With r2SCAN+rVV10, we obtain for CsAuCmTe₃ (space group Cmcm) a cesium 5p occupation number per atom of 6.0, a band center ε_5p − E_F of occupied Cs states of -8.44 eV, a gold 5d occupation number per atom of 9.7, a band center ε_5d − E_F of occupied Au states of -3.94 eV, an occupation number n_6d per Cm atom of 2.2 and an occupation number n_5f per Cm atom of 7.2.

With DFT (r2SCAN), we obtain for PtSc₄Se₂S (space group P2/m) a worst-axis ρ_0λ of 25.2 ×10⁻¹⁶ Ω m².

Calculations on Y₃IrO (space group Cmcm) with DFT (r2SCAN) yield a worst-axis ρ_0λ of 72.4 ×10⁻¹⁶ Ω m².

With r2SCAN+U, we obtain for Rb₂AlNp₃O₁₂ (space group C2/m) a principal component of the electric field gradient at the rubidium site of 0.48 ×10²¹ V/m², a (V_xx − V_yy)/V_zz at the Rb site of 0.39, an absolute value of the nuclear quadrupole coupling constant of rubidium of 1.56 MHz, a highest nuclear quadrupole resonance frequency of rubidium of 0.801 MHz, a principal component of the electric field gradient at the aluminum site of 0.41 ×10²¹ V/m² and a (V_xx − V_yy)/V_zz at the Al site of 0.37.

Calculations on Au₃ZrTe₄ (space group P4̄3m) with r2SCAN+rVV10 (remark: metallic, and in good metals electrons carry most of the heat) yield a B/G ratio of 1.99, a longitudinal sound velocity v_L of 2.54 km s⁻¹, a S-wave velocity V_S of 1.39 km s⁻¹, a mean sound velocity v_m of 1.55 km s⁻¹, a Debye temperature (Θ_D) of 150 K and a minimal lattice thermal conductivity (k_min) of 0.31 W/mK.

With DFT (r2SCAN), we obtain for Na₃PdIn₂O₆ (space group C2/m) an electron effective mass in a direction tilted 3 degrees from the a axis of 3.1 m0, an electron mass 3° off the ab-plane normal of 5.6 m0 and an effective mass of electrons along the crystallographic b axis of 6.7 m0.

Calculations on LaAgAl₃ (space group I4̄m2) with DFT (r2SCAN) yield an average partial charge on lanthanum by Bader partitioning of 1.40 e, an average partial charge on silver by Bader partitioning of -1.38 e and an average partial charge on aluminum by Bader partitioning of 0.00 e.

With DFT (r2SCAN), we obtain for LaRhIn₂ (space group Cmcm) an intensity reflection coefficient at 450 nm of 51 %, an intensity reflection coefficient at 550 nm of 51 %, an intensity reflection coefficient at 633 nm of 51 % and an intensity reflection coefficient at 650 nm of 51 %.

With DFT (r2SCAN), we obtain for Y2Pt6Ga (space group C2/m) a Drude plasma energy ħΩ_p of 3.79 eV, a root mean square (RMS) electron velocity on the Fermi surface of 4.58 ×10⁵ m/s, a ρλ of 17.0 ×10⁻¹⁶ Ω m², a minimum plasma energy ħω_p of 3.54 eV, a largest principal value of ω_p of 4.09 eV and a ρ × λ (best axis) of 14.9 ×10⁻¹⁶ Ω m².

Calculations on Pr₂MgIrO₆ (space group P2₁/c) with DFT (r2SCAN) yield a total mag. moment w/o 4f contribution of 1 μB per formula unit and a magnetization excluding 4f moments of 0.095 T.

Calculations on NbFeAl (space group P-62m) with DFT (r2SCAN) yield a Drude plasma energy ħΩ_p of 1.84 eV, a root mean square (RMS) electron velocity on the Fermi surface of 2.43 ×10⁵ m/s, a ρλ of 37.8 ×10⁻¹⁶ Ω m², a minimum plasma energy ħω_p of 0.91 eV, a largest principal value of ω_p of 2.92 eV and a ρ × λ (best axis) of 15.5 ×10⁻¹⁶ Ω m².

With DFT (r2SCAN), we obtain for Nb4InAlC2 (space group P-6m2) a DOS at E_F of 0.44 per eV per atom.

With DFT (r2SCAN), we obtain for Hf₃Fe₄As₄ (space group Pm) a largest sphere-integrated spin magnetic moment of 2.57 μ_B.

With DFT (r2SCAN), we obtain for FeRh₅Pt₆ (space group Immm) a mean Fe Bader volume of 9.5 Å^3, a mean Rh Bader volume of 13.7 Å^3 and a mean Pt Bader volume of 15.9 Å^3.

Calculations on Sr2CaPt (space group Pnma) with DFT (r2SCAN) yield a minimum Ca–Pt interatomic distance of 2.87 Å and a minimum Sr–Pt interatomic distance of 3.14 Å.

With r2SCAN+rVV10, we obtain for In₃PaBr₇ (space group Cm) an average partial charge on indium by Bader partitioning of 0.75 e, an average partial charge on protactinium by Bader partitioning of 2.31 e and an average partial charge on bromine by Bader partitioning of -0.65 e.

Calculations on Y₃TeO₇ (space group Cmcm) with DFT (r2SCAN) yield a principal component of the electric field gradient at the tellurium site of 13.4 ×10²¹ V/m² and a (V_xx − V_yy)/V_zz at the Te site of 0.09.

With DFT (r2SCAN), we obtain for Na2TaNbSe4 (space group P-6m2) a minimum Ta–Se interatomic distance of 2.62 Å, a minimum Nb–Se interatomic distance of 2.63 Å and a minimum Na–Se interatomic distance of 2.92 Å.

Calculations on KTl₂CeOF₅ (space group I4mm) with hybrid DFT (HSE06) yield a computed E_gap of 4.5 eV.

Calculations on Ag₅Se (space group Cmmm) with DFT (r2SCAN) yield an imaginary part of the interband dielectric function at 3 eV of 9.9 and an imaginary part of the interband dielectric function at 5 eV of 5.1.

With DFT (r2SCAN), we obtain for EuCoN₃ (space group C2/m) a net spin moment of 0.0 μB/atom.

With r2SCAN shifted to the HSE06 gap, we obtain for InTaO4 (space group C2/m) a refractive index n (λ → ∞) of 1.93, an ε_∞ of 3.72, a refractive index at a wavelength of 589 nm of 1.96, an optical anisotropy Δn in the long-wavelength limit of 0.051, a Δn at 589 nm of 0.054 and a V_d of 37.

Calculations on Zr₂NiPd (space group Amm2) with DFT (r2SCAN) yield a Zr 4d projected DOS at the Fermi level (states/eV per Zr atom) of 0.67, a Ni 3d projected DOS at the Fermi level (states/eV per Ni atom) of 0.23 and a Pd 4d projected DOS at the Fermi level (states/eV per Pd atom) of 0.095.

With DFT (r2SCAN), we obtain for Sr₂IO₆ (space group P4/mnc) a total spin moment (SOC included) of 1.00 μB per formula unit.

Calculations on silver nitrite (space group Imm2) with r2SCAN+rVV10 yield a principal component of the electric field gradient at the silver site of 12.9 ×10²¹ V/m², a (V_xx − V_yy)/V_zz at the Ag site of 0.83, a principal component of the electric field gradient at the nitrogen site of -9.46 ×10²¹ V/m², a (V_xx − V_yy)/V_zz at the N site of 0.18, an absolute value of the nuclear quadrupole coupling constant of nitrogen of 4.67 MHz and a highest nuclear quadrupole resonance frequency of nitrogen of 3.71 MHz.

Calculations on pyrochlore Sc2Si2O7 (space group Fd-3m) with DFT (r2SCAN) yield an E(VB) − E(VB−1) of 0.00 eV.

Calculations on Sc₂Ni₂Cu (space group C2/c) with DFT (r2SCAN) yield an imaginary part of the interband dielectric function at 0.5 eV of 87, an imaginary part of the interband dielectric function at 0.75 eV of 47, an imaginary part of the interband dielectric function at 1 eV of 37, an imaginary part of the interband dielectric function at 1.25 eV of 29, an imaginary part of the interband dielectric function at 1.5 eV of 26 and an imaginary part of the interband dielectric function at 2 eV of 20.

With r2SCAN+rVV10, we obtain for magnesium iodide (space group R3̄m) a m_e* (DOS) of 0.92 m0, an effective density of states for electrons at room temperature of 2.2e+19 cm⁻³, a CB1–CB2 separation of 1.70 eV, a hole effective mass of 1.2 m0, a hole density-of-states effective mass of 3.0 m0 and an effective density of states in the valence band at room temperature of 1.3e+20 cm⁻³.

Calculations on ordered Mg₀.₇₅Zn₀.₂₅O (space group Cm) with DFT (r2SCAN) yield a bulk modulus B of 130 GPa.

Calculations on MgIn₂HfO₆ (space group R3) with r2SCAN shifted to the HSE06 gap yield a refractive index n (λ → ∞) of 1.96, an ε_∞ of 3.83, a refractive index at a wavelength of 589 nm of 2.00, an optical anisotropy Δn in the long-wavelength limit of 0.051, a Δn at 589 nm of 0.055 and a V_d of 35.

With DFT (r2SCAN), we obtain for La2Pd3AuSn4 (space group P-4m2) a density of states at the Fermi level with spin-orbit coupling of 0.45 per eV per atom.

With r2SCAN+rVV10 shifted to the HSE06 gap, we obtain for ordered Cs₀.₅Rb₀.₅TlBr₂ (space group P2/m) a threshold energy for direct absorption of 1 per micrometer of 4.37 eV, a computed E_onset − E_g of 0.47 eV, a threshold energy for direct absorption of 10 per micrometer of 4.93 eV, an α_direct at λ = 589 nm of 0.00 per μm and a maximum theoretical PV efficiency for a 0.5-micrometer-thick absorber (direct absorption only) of 0.0 %.